GaNi2Ca (C2/m, monoclinic), substitutional Ti impurity at the Ca site (20-fold site), 1/9 substitution by LDA (remark: doubtful: it includes the strain energy of another functional's geometry) → substitution energy 1.25 eV
CdPb3SSe3 (P1, triclinic), substitutional Ag impurity at the Cd site, 1/4 substitution by rev-vdW-DF2 (remark: doubtful: it includes the strain energy of another functional's geometry) → substitution energy 1.38 eV
BeLi2SiTe4 (I-4, tetragonal), substitutional Zn impurity at the Li site (site 1 of 2), 1/8 substitution by optB86b-vdW (remark: doubtful: it includes the strain energy of another functional's geometry) → substitution energy 2.05 eV
wurtzite-stannite copper cadmium germanium sulfide (Pmn21, orthorhombic), substitutional As impurity at the S site (site 2 of 3), 1/16 substitution by HSE06 (remark: doubtful: it includes the strain energy of another functional's geometry) → substitution energy 1.98 eV